First-principles data

compound, symmetry, case, functional, remark, result
2H-WSe2, -, interstitial arsenic atom, r2SCAN+rVV10 with HSE06 band edges, a lower state may be missing, (-/0) thermodynamic transition level above the valence band edge 0.36 eV; (-/0) thermodynamic transition level below the conduction band edge 1.15 eV
ZnInGaO4, R3m, interstitial F, hybrid DFT (HSE06), a lower state may be missing; the host's gap may be too narrow; this method missed its lab check, (0/+) thermodynamic transition level above the valence band edge 0.74 eV; (0/+) thermodynamic transition level below the conduction band edge 2.30 eV; (-/0) thermodynamic transition level above the valence band edge 1.06 eV; (-/0) thermodynamic transition level below the conduction band edge 1.97 eV